Calculated properties

## B2S2O9 in C2, at 6 GPa
PBEsol+D3(BJ) results
electron band mass: 0.80 m_e